When Cd3HgSSe3 [Amm2] is calculated with DD-PBE0, the calculated energy band gap is 0.97 eV. We ran CAM-B3LYP on ordered Ga0.5Al0.5Sb [R3m] ((0001) biaxial strain, ε_∥ = +2.4%, ε_⊥ = 0) and found that its calculated direct band gap is 2.650 eV. We ran revM06 on ordered Cd0.25Zn0.75Te [R3m] and found that its calculated direct band gap is 3.316 eV. When Zr4Ta3TiGe4 [I-42m] is calculated with PBEsol, the E_form is -0.72 eV/atom. When CaVO2 [R-3m] is calculated with CHGNet 0.3.0 (machine-learned potential) (remark: not the ground state), the Hill-averaged shear modulus G_H is 54.20 GPa, the isotropic Young's modulus in the Voigt–Reuss–Hill (VRH) scheme is 139.8 GPa, the single-crystal elastic constant C11 is 184.5 GPa, the single-crystal elastic constant C12 is 74.14 GPa, the single-crystal elastic constant C13 is 77.87 GPa and the single-crystal elastic constant C33 is 166.9 GPa. When SrMg6In2 [P4/mmm] is calculated with vdW-DF3-opt2, the atomic volume is 25.6 Å3/atom. We ran WC on ordered TiSi0.5Ge0.5 [Cmmm] and found that its DOS within ~0.2 eV of E_F is 0.623 states/eV per atom. We ran r2SCAN+D3(BJ) on Rb2PdSeS [C2/m] (remark: doubtful) and found that its electron effective mass m* is 0.72 m_0. When La2TiTe [R-3m] (in the La2IrTe lattice) is calculated with PBEsol, the calculated energy band gap is 0.00 eV. We ran r2SCAN on Ca2SSe [R-3m] (+1.5% biaxial strain in the (0001) plane) and found that its calculated direct band gap is 3.468 eV. We ran PBEsol on Mg3La3AlGa2Si3 [C2] and found that its E_form is -0.43 eV/atom. We ran GFN1-xTB (tight binding) on zincblende Si0.5Ge0.5 [F-43m] (+2.4% [001]/[110] shear strain) and found that its E_strained − E_unstrained is 1.983 meV/atom and its shear stress is 1.167 GPa. We ran r2SCAN on TeO3 [R-3c] (+1.6% biaxial strain in the (10-10) plane) and found that its lowest Γ-point phonon frequency excluding acoustic modes (imaginary reported as negative) is 214.3 cm⁻¹, its average ε_∞ is 4.659 and its zero-frequency electronic refractive index (directional average) is 2.159. When geikielite (MgTiO3) [R-3] is calculated with HSE06, the calculated energy band gap is 5.23 eV. Experimentally, it has a band gap of 3.7 eV (298 K). We ran r2SCAN+D3(BJ) on YAP (YAlO3) (-1.2% uniaxial strain parallel to [100]) (remark: without LO-TO splitting) and found that its top zone-centre optical mode is 758 cm⁻¹. We ran HSE06 on ScNi2P2 [P-3m1] and found that its DOS within ~0.2 eV of E_F is 0.548 states/eV per atom.